When HfFe4Rh [F-43m] is calculated with DFT-r2SCAN, the J_s is 1.51 T and the spin polarization at the Fermi level is -62 %.
We ran DFT-r2SCAN on Ba5Y [No. 123] and found that its Ba 5p orbital occupancy per atom is 6.0, its occupied Ba 5p band center relative to the Fermi level is -14.54 eV, its Y 4d orbital occupancy per atom is 2.1 and its occupied Y 4d band center relative to the Fermi level is -0.51 eV.